Relaxed structures from a DFT study of interstitial Mn at the perfect 60° dislocation in Si (Fd-3m)

They can include metastable forms and reference structures, such as a clean host or a free molecule. Learned potentials proposed many of the starting structures, and made any amorphous part.

The defect in the dipole's cell (MnSi576, charge +2, net moment 5 μB), relaxed in r2SCAN:
577
Lattice="18.2425 -18.9558 -1.0481 21.6862 18.9558 0.6063 0 0 15.3992" pbc="T T T"
Si 23.821 -0.406 -0.176
Si 25.959 0.441 -0.181
Si 17.627 -2.761 -0.062
Si 19.821 -16.201 0.006
Si 22.107 -15.402 0.019
Si 20.049 -6.723 0.049
Si 22.261 -5.928 0.05
Si 15.476 -3.597 0.004
Si 22.105 -3.562 -0.032
Si 24.314 -2.743 -0.01
Si 15.484 -15.434 0.059
Si 15.638 -13.083 0.129
Si 22.273 -13.034 0.069
Si 17.843 -12.251 0.084
Si 24.547 -12.271 0.111
Si 17.891 -9.891 0.103
Si 24.593 -9.876 0.109
Si 20.102 -9.087 0.08
Si 13.501 -6.831 0.141
Si 26.843 -6.65 0.125
Si 15.643 -5.949 0.083
Si 29.097 -3.306 0.146
Si 11.3 -3.175 0.14
Si 13.544 -9.149 0.169
Si 26.85 -9.076 0.169
Si 29.096 -5.761 0.19
Si 11.345 -9.878 0.336
Si 31.538 -2.64 0.349
Si 10.893 -0.927 0.329
Si 32.237 -0.334 0.442
Si 9.131 -6.137 0.476
Si 38.794 -0.425 0.509
Si 34.508 0.394 0.511
Si 6.915 -6.777 0.6
Si 9.146 -3.853 0.587
Si 34.953 2.728 0.72
Si 4.992 -2.743 0.753
Si 30.832 3.849 0.875
Si 33.033 6.772 0.871
Si 5.435 -0.408 0.966
Si 7.71 0.313 1.036
Si 1.143 0.412 0.97
Si 30.818 6.132 0.988
Si 8.399 2.621 1.132
Si 28.599 9.874 1.131
Si 29.059 0.881 1.159
Si 28.682 3.136 1.256
Si 10.842 3.29 1.342
Si 10.84 5.743 1.297
Si 26.418 6.841 1.323
Si 13.085 9.059 1.316
Si 26.397 9.157 1.299
Si 24.299 13.074 1.343
Si 17.673 5.912 1.435
Si 24.283 5.95 1.383
Si 13.092 6.633 1.361
Si 19.883 6.715 1.429
Si 19.832 9.077 1.399
Si 15.341 9.86 1.374
Si 22.042 9.886 1.369
Si 22.093 12.244 1.391
Si 15.389 12.255 1.372
Si 17.662 13.019 1.411
Si 24.459 15.425 1.416
Si 15.62 2.724 1.497
Si 22.312 2.746 1.546
Si 17.828 3.547 1.516
Si 24.456 3.604 1.477
Si 17.831 15.388 1.46
Si 20.116 16.188 1.472
Si 13.975 -0.457 1.674
Si 20.54 -0.413 1.731
Si 16.114 0.388 1.664
Si 22.719 0.405 1.741
Si 27.181 -0.297 1.767
Si 18.756 -15.4 1.942
Si 18.756 -3.568 1.88
Si 25.545 -3.501 1.947
Si 14.376 -2.807 1.923
Si 20.942 -2.761 1.871
Si 16.521 -16.239 1.965
Si 18.929 -13.039 1.999
Si 21.168 -12.238 1.995
Si 21.22 -9.87 2.005
Si 16.798 -9.097 2.033
Si 23.458 -9.082 2.023
Si 16.739 -6.743 2.009
Si 23.421 -6.701 1.986
Si 18.924 -5.928 1.966
Si 25.655 -5.886 2.026
Si 12.362 -3.907 2.045
Si 27.785 -2.612 2.008
Si 14.58 -12.261 2.062
Si 14.614 -9.925 2.091
Si 27.973 -9.923 2.113
Si 30.229 -6.622 2.138
Si 12.436 -6.19 2.118
Si 32.518 -5.883 2.245
Si 10.24 -9.164 2.298
Si 32.639 -3.497 2.282
Si 34.986 -2.764 2.345
Si 31.182 0.702 2.265
Si 10.229 -6.863 2.362
Si 35.499 -0.434 2.436
Si 5.867 -5.959 2.547
Si 8.128 -2.947 2.546
Si 37.768 0.379 2.452
Si 5.941 -3.632 2.648
Si 31.764 2.927 2.745
Si 33.965 3.614 2.661
Si 10.847 -0.895 2.774
Si 34.06 5.944 2.767
Si 2.189 -0.396 2.896
Si 4.477 0.406 2.934
Si 8.569 -0.665 2.957
Si 4.952 2.744 2.993
Si 29.725 6.823 2.966
Si 29.699 9.129 3.023
Si 7.298 3.466 3.059
Si 7.419 5.857 3.093
Si 27.549 6.061 3.206
Si 9.707 6.598 3.198
Si 11.961 9.9 3.223
Si 25.3 9.949 3.213
Si 12.148 2.625 3.323
Si 27.718 3.685 3.279
Si 14.283 5.876 3.307
Si 16.517 6.691 3.346
Si 23.182 6.745 3.301
Si 16.479 9.071 3.309
Si 23.128 9.098 3.291
Si 18.716 9.86 3.324
Si 18.77 12.229 3.334
Si 25.344 12.276 3.257
Si 21.01 13.031 3.327
Si 25.566 2.793 3.408
Si 14.395 3.494 3.386
Si 21.164 3.567 3.436
Si 20.999 5.926 3.364
Si 21.189 15.392 3.387
Si 23.432 16.222 3.369
Si 12.691 0.307 3.502
Si 18.984 2.745 3.465
Si 17.22 -0.424 3.632
Si 19.385 0.399 3.625
Si 23.934 -0.387 3.687
Si 26.109 0.485 3.708
Si 15.486 -3.602 3.849
Si 22.112 -3.551 3.817
Si 17.635 -2.767 3.794
Si 24.332 -2.738 3.843
Si 19.82 -16.197 3.857
Si 15.467 -15.433 3.896
Si 22.103 -15.395 3.869
Si 22.271 -13.029 3.919
Si 17.841 -12.252 3.932
Si 20.103 -9.084 3.928
Si 20.052 -6.718 3.896
Si 15.642 -5.956 3.938
Si 22.267 -5.921 3.898
Si 11.222 -2.995 3.853
Si 15.631 -13.078 3.968
Si 24.545 -12.267 3.958
Si 17.891 -9.89 3.952
Si 24.592 -9.874 3.957
Si 13.545 -9.183 4.048
Si 26.848 -9.077 4.018
Si 13.512 -6.873 4.046
Si 26.839 -6.652 3.973
Si 29.09 -5.767 4.035
Si 29.083 -3.316 3.987
Si 11.338 -9.906 4.192
Si 31.504 -2.646 4.19
Si 32.056 -0.31 4.211
Si 9.142 -6.092 4.314
Si 34.401 0.406 4.324
Si 6.926 -6.746 4.443
Si 9.138 -3.794 4.412
Si 38.805 -0.431 4.364
Si 5.016 -2.745 4.62
Si 34.925 2.731 4.555
Si 30.802 3.78 4.743
Si 33.02 6.742 4.728
Si 1.132 0.418 4.814
Si 5.536 -0.42 4.857
Si 30.806 6.076 4.852
Si 7.88 0.292 4.974
Si 8.432 2.627 4.993
Si 28.624 9.9 4.977
Si 26.409 6.936 5.113
Si 26.401 9.242 5.131
Si 10.857 3.298 5.201
Mn 26.577 4.499 5.213
Si 10.846 5.748 5.151
Si 24.264 5.958 5.227
Si 13.096 6.635 5.212
Si 13.087 9.06 5.167
Si 15.342 9.859 5.226
Si 22.04 9.882 5.226
Si 22.094 12.244 5.245
Si 15.391 12.251 5.224
Si 24.304 13.069 5.208
Si 15.608 2.723 5.345
Si 28.731 2.967 5.332
Si 17.667 5.908 5.285
Si 19.878 6.709 5.285
Si 19.829 9.074 5.252
Si 17.664 13.015 5.262
Si 17.834 15.38 5.311
Si 24.474 15.424 5.281
Si 20.116 16.184 5.321
Si 22.232 2.719 5.388
Si 17.823 3.541 5.369
Si 24.371 3.547 5.354
Si 13.842 -0.503 5.497
Si 16.009 0.376 5.5
Si 20.545 -0.418 5.562
Si 22.719 0.389 5.561
Si 18.759 -3.571 5.733
Si 20.946 -2.765 5.721
Si 27.253 -0.331 5.698
Si 16.504 -16.235 5.807
Si 18.747 -15.403 5.791
Si 18.924 -13.042 5.849
Si 21.165 -12.241 5.846
Si 23.417 -6.705 5.838
Si 18.932 -5.93 5.817
Si 12.289 -3.739 5.808
Si 25.544 -3.509 5.803
Si 14.377 -2.811 5.761
Si 14.594 -12.275 5.917
Si 21.217 -9.872 5.855
Si 16.802 -9.095 5.884
Si 23.456 -9.086 5.873
Si 16.747 -6.74 5.86
Si 12.387 -6.064 5.934
Si 25.653 -5.893 5.879
Si 27.795 -2.649 5.87
Si 14.63 -9.949 5.951
Si 27.974 -9.918 5.962
Si 30.229 -6.616 5.987
Si 10.242 -9.148 6.141
Si 32.517 -5.874 6.09
Si 32.639 -3.483 6.123
Si 10.22 -6.844 6.203
Si 34.984 -2.759 6.187
Si 35.461 -0.422 6.245
Si 31.364 0.653 6.225
Si 37.748 0.384 6.282
Si 5.883 -5.955 6.406
Si 8.188 -2.948 6.42
Si 29.085 0.879 6.444
Si 5.985 -3.624 6.512
Si 33.997 3.624 6.522
Si 31.808 2.934 6.618
Si 34.072 5.949 6.624
Si 2.169 -0.392 6.726
Si 4.438 0.418 6.744
Si 4.952 2.749 6.834
Si 29.712 6.842 6.799
Si 8.77 -0.723 6.915
Si 7.298 3.481 6.899
Si 7.418 5.867 6.938
Si 29.701 9.146 6.877
Si 9.707 6.605 7.047
Si 27.505 6.176 7.07
Si 23.133 9.085 7.141
Si 11.962 9.905 7.072
Si 25.314 9.92 7.1
Si 25.36 12.259 7.114
Si 12.15 2.593 7.181
Si 14.391 3.484 7.24
Si 14.279 5.868 7.16
Si 21.002 5.916 7.214
Si 16.513 6.686 7.198
Si 23.189 6.727 7.176
Si 16.476 9.066 7.16
Si 18.713 9.857 7.176
Si 18.767 12.225 7.185
Si 21.005 13.028 7.179
Si 21.182 15.388 7.236
Si 23.417 16.227 7.212
Si 18.985 2.742 7.317
Si 25.551 2.764 7.286
Si 21.168 3.556 7.321
Si 27.622 3.843 7.255
Si 17.217 -0.421 7.448
Si 12.753 0.281 7.425
Si 23.821 -0.409 7.534
Si 19.395 0.396 7.46
Si 25.968 0.42 7.526
Si 17.627 -2.762 7.638
Si 19.821 -16.2 7.705
Si 22.107 -15.402 7.719
Si 20.049 -6.723 7.749
Si 22.262 -5.928 7.75
Si 15.475 -3.597 7.704
Si 22.105 -3.562 7.67
Si 24.318 -2.747 7.694
Si 15.475 -15.434 7.757
Si 15.634 -13.083 7.829
Si 22.273 -13.033 7.769
Si 17.841 -12.251 7.784
Si 24.547 -12.271 7.811
Si 17.89 -9.891 7.803
Si 24.594 -9.876 7.808
Si 20.101 -9.087 7.779
Si 13.5 -6.832 7.841
Si 26.843 -6.651 7.825
Si 15.643 -5.95 7.783
Si 29.1 -3.312 7.849
Si 11.299 -3.176 7.839
Si 13.543 -9.149 7.869
Si 26.85 -9.077 7.869
Si 29.097 -5.765 7.89
Si 11.343 -9.879 8.039
Si 10.893 -0.928 8.028
Si 31.537 -2.64 8.05
Si 32.229 -0.331 8.143
Si 9.129 -6.14 8.177
Si 38.793 -0.426 8.207
Si 34.503 0.395 8.211
Si 6.914 -6.781 8.301
Si 9.145 -3.854 8.287
Si 34.94 2.73 8.419
Si 4.992 -2.743 8.453
Si 30.818 3.848 8.585
Si 33.023 6.772 8.571
Si 5.436 -0.408 8.665
Si 7.71 0.313 8.736
Si 1.143 0.412 8.669
Si 30.806 6.131 8.698
Si 8.399 2.621 8.832
Si 28.598 9.868 8.837
Si 29.052 0.882 8.883
Si 10.842 3.29 9.042
Si 10.84 5.743 8.996
Si 26.418 6.815 9.041
Si 13.085 9.059 9.016
Si 26.4 9.138 9.008
Si 24.299 13.073 9.047
Si 28.7 3.132 9.134
Si 17.671 5.911 9.134
Si 24.281 5.933 9.101
Si 13.092 6.633 9.061
Si 19.882 6.71 9.134
Si 19.831 9.073 9.1
Si 15.34 9.86 9.074
Si 22.042 9.878 9.075
Si 22.094 12.239 9.091
Si 15.389 12.254 9.071
Si 17.662 13.019 9.11
Si 24.459 15.424 9.116
Si 15.618 2.724 9.197
Si 17.826 3.546 9.221
Si 24.448 3.584 9.19
Si 17.831 15.387 9.159
Si 20.115 16.188 9.171
Si 22.301 2.738 9.254
Si 13.974 -0.456 9.373
Si 20.535 -0.418 9.432
Si 16.114 0.388 9.365
Si 22.713 0.398 9.447
Si 27.181 -0.313 9.479
Si 18.754 -15.4 9.639
Si 18.754 -3.57 9.58
Si 14.377 -2.806 9.623
Si 20.94 -2.764 9.572
Si 16.518 -16.239 9.661
Si 18.928 -13.039 9.698
Si 21.167 -12.239 9.694
Si 21.219 -9.871 9.704
Si 16.796 -9.098 9.733
Si 23.457 -9.083 9.723
Si 16.737 -6.744 9.709
Si 23.42 -6.703 9.687
Si 18.923 -5.93 9.666
Si 25.655 -5.89 9.727
Si 12.363 -3.906 9.744
Si 25.545 -3.506 9.65
Si 27.789 -2.623 9.711
Si 14.574 -12.262 9.761
Si 14.612 -9.925 9.791
Si 27.973 -9.923 9.812
Si 30.229 -6.624 9.839
Si 12.437 -6.187 9.818
Si 32.518 -5.884 9.944
Si 10.239 -9.159 10.001
Si 32.64 -3.498 9.982
Si 34.986 -2.764 10.044
Si 31.183 0.702 9.974
Si 10.231 -6.86 10.063
Si 35.5 -0.434 10.133
Si 37.768 0.379 10.15
Si 5.865 -5.96 10.248
Si 8.127 -2.948 10.245
Si 5.941 -3.634 10.347
Si 33.96 3.615 10.365
Si 10.847 -0.895 10.473
Si 31.757 2.932 10.46
Si 34.053 5.945 10.469
Si 2.189 -0.395 10.595
Si 4.477 0.407 10.633
Si 8.569 -0.666 10.657
Si 4.952 2.744 10.692
Si 29.715 6.834 10.672
Si 29.7 9.136 10.734
Si 7.298 3.466 10.758
Si 7.419 5.857 10.792
Si 27.55 6.057 10.944
Si 9.708 6.598 10.898
Si 11.961 9.899 10.923
Si 25.304 9.938 10.924
Si 12.148 2.625 11.023
Si 14.283 5.876 11.007
Si 16.517 6.691 11.046
Si 23.179 6.73 11.023
Si 16.479 9.07 11.009
Si 23.132 9.085 10.992
Si 18.716 9.859 11.025
Si 18.771 12.228 11.033
Si 25.345 12.265 10.955
Si 21.01 13.03 11.026
Si 25.554 2.788 11.128
Si 14.395 3.494 11.087
Si 27.632 3.735 11.107
Si 20.998 5.915 11.066
Si 21.19 15.39 11.085
Si 23.432 16.223 11.068
Si 12.691 0.307 11.202
Si 18.987 2.744 11.167
Si 21.168 3.557 11.154
Si 17.219 -0.425 11.332
Si 19.384 0.398 11.328
Si 23.921 -0.398 11.393
Si 26.087 0.48 11.399
Si 15.486 -3.602 11.549
Si 22.108 -3.558 11.518
Si 17.634 -2.768 11.495
Si 24.325 -2.745 11.544
Si 19.82 -16.197 11.555
Si 15.469 -15.433 11.593
Si 22.102 -15.395 11.567
Si 22.271 -13.029 11.618
Si 17.84 -12.253 11.631
Si 20.102 -9.087 11.628
Si 20.05 -6.721 11.596
Si 15.642 -5.956 11.638
Si 22.263 -5.925 11.598
Si 11.222 -2.995 11.553
Si 15.63 -13.078 11.666
Si 24.544 -12.267 11.658
Si 17.889 -9.891 11.651
Si 24.592 -9.875 11.656
Si 13.546 -9.182 11.749
Si 26.848 -9.079 11.717
Si 13.513 -6.872 11.746
Si 26.839 -6.654 11.674
Si 29.09 -5.769 11.736
Si 29.083 -3.319 11.69
Si 11.339 -9.903 11.893
Si 31.505 -2.648 11.89
Si 32.066 -0.315 11.913
Si 9.139 -6.092 12.015
Si 34.408 0.405 12.023
Si 6.924 -6.751 12.142
Si 9.137 -3.795 12.111
Si 38.806 -0.432 12.061
Si 5.017 -2.744 12.319
Si 34.93 2.729 12.253
Si 33.015 6.745 12.431
Si 1.132 0.418 12.513
Si 30.801 3.786 12.464
Si 5.536 -0.42 12.556
Si 30.801 6.084 12.558
Si 7.88 0.292 12.673
Si 8.432 2.628 12.692
Si 28.599 9.897 12.679
Si 26.417 6.868 12.83
Si 26.393 9.178 12.826
Si 10.857 3.298 12.901
Si 10.846 5.748 12.851
Si 24.293 5.944 12.938
Si 13.096 6.635 12.912
Si 13.087 9.06 12.867
Si 15.342 9.858 12.926
Si 22.042 9.883 12.922
Si 22.095 12.243 12.943
Si 15.392 12.25 12.923
Si 24.305 13.069 12.904
Si 15.61 2.724 13.046
Si 28.723 2.98 13.039
Si 24.44 3.588 13.037
Si 17.668 5.908 12.986
Si 19.879 6.708 12.985
Si 19.832 9.073 12.951
Si 17.664 13.015 12.96
Si 17.835 15.38 13.009
Si 24.474 15.423 12.978
Si 20.116 16.184 13.019
Si 22.296 2.749 13.09
Si 17.825 3.54 13.07
Si 13.843 -0.501 13.197
Si 16.01 0.376 13.2
Si 20.548 -0.418 13.262
Si 22.711 0.406 13.258
Si 18.759 -3.573 13.433
Si 20.943 -2.764 13.421
Si 27.244 -0.326 13.39
Si 16.507 -16.235 13.506
Si 18.749 -15.403 13.489
Si 18.924 -13.042 13.548
Si 21.164 -12.242 13.545
Si 23.416 -6.707 13.537
Si 18.931 -5.931 13.517
Si 12.291 -3.736 13.507
Si 25.54 -3.513 13.502
Si 14.379 -2.809 13.46
Si 14.596 -12.275 13.617
Si 21.216 -9.873 13.555
Si 16.803 -9.096 13.584
Si 23.455 -9.087 13.573
Si 16.747 -6.741 13.559
Si 12.389 -6.061 13.634
Si 25.651 -5.895 13.578
Si 27.787 -2.645 13.566
Si 14.631 -9.949 13.651
Si 27.974 -9.918 13.662
Si 30.229 -6.617 13.688
Si 10.243 -9.141 13.84
Si 32.517 -5.875 13.789
Si 32.64 -3.485 13.823
Si 10.223 -6.839 13.902
Si 34.986 -2.76 13.886
Si 35.466 -0.424 13.944
Si 31.375 0.65 13.924
Si 37.751 0.383 13.981
Si 5.882 -5.953 14.103
Si 8.189 -2.947 14.119
Si 29.095 0.872 14.109
Si 5.985 -3.624 14.211
Si 34.012 3.623 14.223
Si 31.829 2.931 14.316
Si 34.077 5.949 14.322
Si 2.169 -0.392 14.425
Si 4.438 0.418 14.443
Si 4.951 2.749 14.533
Si 29.709 6.855 14.508
Si 8.77 -0.722 14.614
Si 7.298 3.481 14.599
Si 7.417 5.867 14.638
Si 29.704 9.155 14.569
Si 9.707 6.604 14.747
Si 27.552 3.908 14.816
Si 27.503 6.19 14.756
Si 23.137 9.093 14.839
Si 11.962 9.904 14.772
Si 25.319 9.923 14.779
Si 25.361 12.259 14.81
Si 12.151 2.594 14.881
Si 14.392 3.484 14.939
Si 14.28 5.869 14.86
Si 21.008 5.917 14.913
Si 16.514 6.687 14.897
Si 23.188 6.741 14.858
Si 16.477 9.067 14.859
Si 18.714 9.859 14.874
Si 18.768 12.226 14.884
Si 21.006 13.029 14.876
Si 21.182 15.389 14.935
Si 23.418 16.227 14.91
Si 18.996 2.746 15.016
Si 25.553 2.789 14.963
Si 21.18 3.557 15.004
Si 17.22 -0.419 15.148
Si 12.754 0.281 15.125
Si 19.397 0.399 15.158
